1. caesium zirconium chloride (space group P-3m1, #164), +0.5% uniaxial strain parallel to [1-100]: r2SCAN+D3(BJ)+SOC E_strain 0.066 meV/atom, uniaxial stress σ (positive in tension) 0.139 GPa
2. Ga₂At₃ (space group I4₁/amd, #141), (110)-plane biaxial strain: +1.5%, cell clamped out of plane: PET-MAD-S 1.6 (machine-learned potential) E_strain 2.371 meV/atom, ⟨σ_∥⟩ (tension positive) 0.654 GPa
3. AgAlSe2 (space group P3m1), -1.5% uniaxial strain along [1-100]: PBEsol+D3(BJ) E_strain 1.303 meV/atom, uniaxial stress σ (positive in tension) -1.362 GPa
4. Y₂AlN₃ (space group Immm, #71), (010) biaxial strain, ε = +0.8%: DFT-PBEsol E_strain 1.877 meV/atom, ⟨σ_∥⟩ (tension positive) 2.945 GPa
5. ScGaZnO4 (space group R3m), +1.5% biaxial strain in the (0001) plane, other dimensions held: DFT-PBEsol E_strain 6.280 meV/atom, ⟨σ_∥⟩ (tension positive) 5.769 GPa
6. Pd2In3 (space group P-3m1), -1.6% biaxial strain in the (0001) plane: PET-OMat-S (machine-learned potential) E_strain 4.580 meV/atom, ⟨σ_∥⟩ (tension positive) -2.253 GPa
7. dilithium oxide (space group P4₂/mnm, #136), -0.75% uniaxial strain parallel to [100]: DFT-PBEsol E_strain 0.017 meV/atom, uniaxial stress σ (positive in tension) -0.074 GPa
8. Zn₂SnGeP₄ (space group I-4, #82), sheared by +2.4% between the [100] and [001] axes: DFT (LDA) E_strain 2.331 meV/atom, tangential stress 1.534 GPa